{"formula": "MnCrY2O6", "sg": "No. 187", "xc": "PBE", "V/N [Å³/atom]": 12.7}